First-principles data

formula & space group & case & experimental value & theory & remark & result \\
\hline
ordered Mg0.5Zn0.5O & P3m1 & temperature: 300 & - & HSE06 & - & lattice thermal conductivity in its best direction at 300 K by the Boltzmann equation in HSE06 55.18 W/(m K); mean lattice thermal conductivity with one isotope of each element at 300 K by the Boltzmann equation in HSE06 53.94 W/(m K); share of the heat-carrying phonons' scattering that is by four-phonon collisions at 300 K by the Boltzmann equation in HSE06 6.0 %; free path beyond which half of the heat is carried at 300 K by the Boltzmann equation in HSE06 98.3 nm; lattice thermal conductivity along a at 300 K by the Boltzmann equation in HSE06 55.18 W/(m K); lattice thermal conductivity along b at 300 K by the Boltzmann equation in HSE06 55.18 W/(m K) \\
AlZn3Sr3 & Cmcm & spin-orbit: if heavy & - & r2SCAN & - & phonon-limited resistivity at 300 K along the best direction in r2SCAN, with any correction for spin-orbit coupling 35.17 μΩ cm; ratio of the highest to the lowest resistivity by direction in r2SCAN, with any correction for spin-orbit coupling 4.26; phonon-limited resistivity at 77 K by Ziman's formula 11.76 μΩ cm; rise of the phonon-limited resistivity with temperature at 300 K in r2SCAN, with any correction for spin-orbit coupling 0.348 % per K; Drude lifetime of the electrons at 300 K in r2SCAN, with any correction for spin-orbit coupling 9.9 fs; plasma energy in r2SCAN, with any correction for spin-orbit coupling 2.88 eV \\
Zn2HgPd5(100) surface & I4/mmm & - & - & r²SCAN+rVV10 & - & surface energy 1.7 J/m2 \\
orthorhombic MgSiN2 & Pna21 & temperature: 900, bands: hse06, carriers: holes, doping: 19 & - & derived from AMSET without the carriers' screening of phonons (r²SCAN's bands fitted to HSE06's, with spin-orbit coupling), and from the phonons' Boltzmann equation (r²SCAN) & - & peak figure of merit with holes at 900 K for the lattice scaled from 300 K 0.0265 \\
Si2Se & Cmcm & temperature: 300 & - & HSE06+D3 & - & lattice thermal conductivity in its best direction at 300 K by the Boltzmann equation in HSE06 27.25 W/(m K); mean lattice thermal conductivity with one isotope of each element at 300 K by the Boltzmann equation in HSE06 20.32 W/(m K); share of the heat-carrying phonons' scattering that is by four-phonon collisions at 300 K by the Boltzmann equation in HSE06 14.5 %; free path beyond which half of the heat is carried at 300 K by the Boltzmann equation in HSE06 43.1 nm; lattice thermal conductivity along a at 300 K by the Boltzmann equation in HSE06 27.25 W/(m K); lattice thermal conductivity along b at 300 K by the Boltzmann equation in HSE06 2.32 W/(m K) \\
orthorhombic MnTbO3(201) surface & - & - & - & r2SCAN & may be polar & surface energy 1.4 J/m2 \\
AlCr2C MAX phase & - & - & density = 5.24 g/cm³ (theoretical density from lattice parameters) & PBEsol & - & density 5.51 g/cm³; energy above competing phases -48 meV/atom; states at Fermi level 0.73 per eV per atom \\
Cr2CoCaBa2F14 & C2/c & - & - & Boltzmann equation in r²SCAN+U & without scattering by spins & ratio of the lattice thermal conductivity in r2SCAN+U at 300 K in the best direction to that in the worst 1.41; lattice thermal conductivity in r2SCAN+U at 300 K in the worst direction 1.08 W/(m K); mean lattice thermal conductivity at 300 K by the Boltzmann equation in r2SCAN+U 1.28 W/(m K) \\
PbAgI3 & Cmc21 & - & - & HSE06+D3 & - & calculated band gap 3.0 eV \\
Hf7Sr2O16 & R-3 & temperature: 300, mass of: Sr, mass: 137.3 & - & Boltzmann equation in r²SCAN, with Sr's mass set to 137.3 & - & share of the lattice thermal conductivity that is tunnelling between modes at 300 K by the Boltzmann equation in r2SCAN, with one element's mass changed 10.76 %; share of the heat-carrying phonons' scattering that is by four-phonon collisions at 300 K by the Boltzmann equation in r2SCAN, with one element's mass changed 4.3 %; free path beyond which half of the heat is carried at 300 K by the Boltzmann equation in r2SCAN, with one element's mass changed 45.3 nm; lattice thermal conductivity along a at 300 K by the Boltzmann equation in r2SCAN, with one element's mass changed 5.47 W/(m K); lattice thermal conductivity along b at 300 K by the Boltzmann equation in r2SCAN, with one element's mass changed 5.47 W/(m K); lattice thermal conductivity along c at 300 K by the Boltzmann equation in r2SCAN, with one element's mass changed 6.73 W/(m K) \\
As2S5(111) surface & Fdd2 & - & - & r²SCAN+rVV10 & may be polar & surface energy 0.3 J/m2 \\
SnBaSb2 & Pnma & - & - & r²SCAN+rVV10 & - & formation energy -0.6 eV/atom \\